Simulation summary

DFT-HSE06 gives Cl on O's site in a stack of orthorhombic Hf0.5Zr0.5O2 between W(001) electrodes with 6.0 more O per nm² (1.5 Å from the electrode's outer plane at interface 1, at a site bonded to 1 W + 2 Zr, 7.5×10¹³ per cm²) (remark: one site in one model; the defect moves or rebonds away from this site; not checked against measurements) an E_f at the electrode's EF (Cl2 and O2 molecule references) of 3.27 eV.
ωB97X-D3(BJ) gives gaseous Zn(OSiH3) (name: (siloxo)zinc) a ZPE correction of 0.787 eV, a lowest harmonic vibrational wavenumber of 42 cm^-1 and a highest normal-mode frequency (harmonic) of 2232 cm^-1.
ωB97M-V without VV10//ωB97X-D3(BJ) gives gaseous TiBr2 (name: titanium dibromide) a net dipole moment of 0.00 D.
TASK predicts that V_In with 3 added H near the a-HfO2/a-In3GaZn2O8 interface (3.2 Å into the amorphous In3GaZn2O8 from interface 1) (remark: one site in one model; shallow levels aren't counted) has a charge state stable throughout the band gap of amorphous In3GaZn2O8 of 0.00 e.
RPBE//rev-vdW-DF2 predicts that SiH2Cl adsorbed on (100)-oriented, Co/Si-terminated CoSi after predeposition of 20.5 Co atoms per nm² (1.17 nm² cell) (remark: the same calculation in rev-vdW-DF2 missed its lab check on clean surfaces; an adsorbed state may be short-lived) has a formation energy taking SiH4(g), HCl(g) and H2(g) as reference states of -2.09 eV and an adsorption energy penalty vs. the clean surface (positive = weaker binding) of -0.70 eV.
DFT-PBEsol gives a single Ru adatom on Ru(0001) with Al in a quarter of its top layer (remark: functionals disagree on its spin; the added element's arrangement is assumed) a shortest distance to an Ru atom at the transition state of the lowest-barrier hop of 2.25 Å, a height above the topmost atom of the clean surface at the saddle point of the lowest-barrier hop of 1.57 Å, a Bader charge at the transition state of the lowest-barrier hop of -0.51 e and a Hirshfeld spin moment (absolute value) of the diffusing adatom at the top of the lowest hopping barrier of 0.00 Bohr magnetons.
optB88-vdW//rev-vdW-DF2 gives the reaction Al(CH3CH(CH2)CH3)I2* → AlI2* + CH3CH(CH2)CH3* on Al/Sc-terminated Al3Sc(111) (remark: this method puts whole depositions too far uphill) a reaction energy for separately adsorbed reactants and products of 0.55 eV.
RPBE on rescaled r2SCAN geometries predicts that a free-standing 1.32 nm diameter [110] nanowire of CoSi2 (Fm-3m) (41 atoms per repeat, as Co14Si27) (remark: functionals differ widely on its moments; its moments gain little, and may vanish with more k-points) has a highest atom-resolved magnetic moment of 0.05 Bohr magnetons, a lowest signed atom-resolved magnetic moment (positive along the largest moment) of 0.00 Bohr magnetons and a sum of local magnetic moments per 41-atom cell of 0.15 Bohr magnetons.